First-principles data

Within DFT (LDA), Zr2Ru3PdSi3 (No. 38) is found to have a density of states within about 0.4 eV of the Fermi level of 0.598 states/eV per atom.

Within mBEEF, 4Ha-TaSe2 is found to have a density of states within about 0.4 eV of the Fermi level of 0.642 states/eV per atom.

In on the Mg site (14-fold site) in Mg2Au4AgZn (No. 123) (1 of 8 replaced) was studied in DFT (LDA), where its density of states within about 0.4 eV of the Fermi level equals 0.269 states/eV per atom.

Within DFT (LDA), YGaAl2 (No. 123) is found to have a density of states within about 0.4 eV of the Fermi level of 0.354 states/eV per atom.

Within DFT (r2SCAN), Zn substituting for Ga in Zr4GaC2P (P-6m2) (1 in 4) is found to have a density of states within about 0.4 eV of the Fermi level of 0.392 states/eV per atom.

Pb on the Al site in BaMgPdAl (No. 160) (1 of 8 replaced) was studied in MS-PBEl, where its density of states within about 0.4 eV of the Fermi level equals 0.682 states/eV per atom.

A neutral missing W atom (next to 6 Se) in W3VS4Se4 (No. 156) (periodic cell with 36 atoms) was studied in r2SCAN+D3(BJ)-ATM, where its density of states within about 0.4 eV of the Fermi level equals 0.302 states/eV per atom, its spin polarisation near the Fermi level equals -11.17 %, its net spin moment of the cell equals 3.016 μB and its largest spin moment on one atom equals 0.991 μB.

A neutral Y interstitial in La6YS8 (No. 139) (periodic cell with 30 atoms) was studied in hybrid DFT (HSE06), where its density of states within about 0.4 eV of the Fermi level equals 0.404 states/eV per atom.

Within DFT-PBEsol, Ga on the Ge site (site 2 of 7) in Sn3Ge7Si6 (No. 8) (1 of 14 replaced) is found to have a density of states within about 0.4 eV of the Fermi level of 0.112 states/eV per atom.

Within DFT-PBEsol, Ta2Mo2WCrN6 (No. 8) is found to have a density of states within about 0.4 eV of the Fermi level of 0.424 states/eV per atom and an energy of mixing from Ta2Mo3CrN6 and Ta2W3CrN6 in the C2/m structure of 0.500 meV/atom.

A neutral missing Si atom (next to 2 Mo, 5 Si and 3 W) in W2Mo2GeSi7 (No. 8) (periodic cell with 36 atoms) was studied in DFT-PBEsol, where its density of states within about 0.4 eV of the Fermi level equals 0.320 states/eV per atom.

Within hybrid DFT (HSE06), La4SnSb2 (No. 122) is found to have a density of states within about 0.4 eV of the Fermi level of 0.770 states/eV per atom.

Within hybrid DFT (HSE06), Ni substituting for V in HfV2H4 (I41/a) (12.5% Ni) is found to have a density of states within about 0.4 eV of the Fermi level of 0.246 states/eV per atom.

Within r2SCAN+SOC, a two-dimensional crystal of TaWS3Se is found to have a density of states within about 0.4 eV of the Fermi level of 0.360 states/eV per atom.

Within DFT (r2SCAN), Fe15Ni (Pm-3m) is found to have a density of states within about 0.4 eV of the Fermi level of 0.647 states/eV per atom, a spin polarisation near the Fermi level of -56.08 % and a largest spin moment on one atom of 2.829 μB.

Within optB88-vdW, a neutral B interstitial in Ca3Ir4Ge4 (I-43m) (33-atom cell) is found to have a density of states within about 0.4 eV of the Fermi level of 0.339 states/eV per atom.